Compound	System	Functional	Atoms-in-molecules (AIM) charge of the reacting Cu atom at the transition state [e]	Atoms-in-molecules (AIM) charge of the reacting O atom at the transition state [e]	Atoms-in-molecules (AIM) charge of the reacting H atom at the transition state [e]
bare Cu(111)	reaction BuPO3H2 → O2P(OH)Bu* + H* (by O-H scission; BuPO3H2 = butylphosphonic acid), 1.48 nm² cell	r2SCAN+rVV10	0.02	-1.43	0.10